Simulation summary

Hf<sub>2</sub>ZrSe<sub>6</sub> [P-31m, trigonal], freestanding sheet, 2 layers thick by r²SCAN+D3(BJ)-ATM -> electron affinity 5.06 eV
NbIrSi (100) surface [Pnma, orthorhombic], 12.8-Å-thick slab by PW91 -> work function 4.60 eV
ZrCuSiAs [P4/nmm], Ta substituting for Zr, 1 in 8 by PBEsol -> substitution energy 1.61 eV
KNa<sub>4</sub>Cl<sub>5</sub> [C2/m, monoclinic], Li<sub>Na</sub> center (site 1 of 2), 1/12 substitution by PBE+D3 (remark: doubtful: it includes the strain energy of another functional's geometry) -> substitution energy 0.20 eV
ZnAuGe<sub>2</sub> [Pmn2<sub>1</sub>, orthorhombic] by revPBE -> density of states within about 0.2 eV of the Fermi level 0.408 states/eV per atom
GaAlO<sub>3</sub> [Cm, monoclinic] by SevenNet-0 (machine-learned potential) -> formation energy -2.46 eV/atom
ThReB<sub>4</sub> [Cmmm, orthorhombic], W<sub>Re</sub> center, 1/4 substitution by r2SCAN -> lattice constant a 7.480 Å, lattice constant b 9.585 Å, lattice constant c 3.753 Å, mean distance from the doped site to its 11 nearest neighbours 2.441 Å, change in volume per atom 0.545 %
MgFeO<sub>2</sub> (11-20) surface [R-3m, rhombohedral], 7.4-Å-thick slab by PBEsol -> net magnetic moment 1.00 μB/atom
InS [P63/mmc], Cd substituting for In, 1 in 16 by LDA (remark: doubtful: it includes the strain energy of another functional's geometry) -> substitution energy 0.96 eV
2H-SnS<sub>2</sub> [P-3m1, trigonal], Cl<sub>S</sub> center, 1-in-18 doping, with +1.6% equibiaxial strain parallel to (0001) by r²SCAN+D3(BJ) -> substitution energy -0.17 eV
SiGe5N8 [Pm] by PBEsol -> energy of mixing from Si3N4 and Ge3N4 in the P63/m structure 8.893 meV/atom
CoAl [P2<sub>1</sub>3, cubic], Si<sub>Al</sub> center, dopant: Si, 12.5% by PBEsol -> density of states within about 0.4 eV of the Fermi level 0.875 states/eV per atom
L11 CoPt [R-3m], (11-20) surface, 9.3 Å film by PBEsol -> surface energy 2.39 J/m2
ZrTaMo (010) surface [Cmmm, orthorhombic], 20.8-Å-thick slab by PBE -> surface energy 1.78 J/m2
WC-type NbN, Vac<sub>Nb</sub><sup>×</sup> center, 36 atoms/cell by PBE (remark: doubtful) -> density of states within about 0.4 eV of the Fermi level 0.198 states/eV per atom
TaNb<sub>4</sub>N<sub>5</sub> [Amm2, orthorhombic], Zr<sub>Nb</sub> center (site 1 of 4), dopant: Zr, 25% by r2SCAN -> density of states within about 0.4 eV of the Fermi level 0.276 states/eV per atom